{"formula": "Si3N4(0001) (β phase, NH2: 6.0 nm⁻², NH: 6.0 nm⁻²)", "case": "surface N atom (bonded to H and Si, and to Si of the adsorbate; donating an H bond to N; level with the adsorbate-free surface's top heavy atom) beside the adsorbed product of the step N-SiH2(NEt2)* + H → N-SiH2(NEtCHMe)* + H2 (earlier: SiH2(NEt2)2 binds at N-H and loses NEt2 as HNEt2), adsorbed at an areal density of 0.67/nm²", "xc": "PBEsol ΔSCF on r2SCAN+rVV10 geometries", "remark": "its lab check passed, but had no case like this; the product may have lower forms", "N 1s binding energy (referenced to the vacuum level of the adsorbate-free surface, calibrated to one measured line) [eV]": 401.52, "XPS chemical shift of N 1s from the substrate component [eV]": 0.97}
{"formula": "α-cristobalite SiO2(101) with 4.9 single silanols per nm²", "case": "N atom (in C6H17HfN2; bonded to 2 C and Hf; one of 2 alike) of the adsorbed product of the step O-Hf(NEtMe)3* + H2 → O-HfH(NEtMe)2* + HNEtMe (earlier: Hf(NEtMe)4 binds at O-H and loses NEtMe as HNEtMe), coverage 0.61 per nm²", "xc": "r2SCAN ΔSCF on r2SCAN+rVV10 geometries", "remark": "its lab check passed, but had no case like this; the product may have lower forms", "N 1s binding energy (referenced to the vacuum level of the adsorbate-free surface, calibrated to one measured line) [eV]": 402.82}